With DFT-PBEsol, we obtain for the band of the C-C stretch of CH bonded to two C and Ru (mixed with the bend of CH bonded to two C and Ru; the higher in wavenumber of 2 such; 2 modes per cell) at the reacting site before the step O-Ru(C5H5)* + HCOOH → O-Ru(O2CH)* + CpH (earlier: RuCp2 binds at O-H and loses Cp as CpH) on hydroxylated (101) face of α-cristobalite SiO2 with 4.9 OH nm⁻² present as single silanols (slab model with a cell area of 1.6 nm²) (remark: not checked against measurements) an IR intensity per cell with the field normal to the surface of 0.4 km/mol.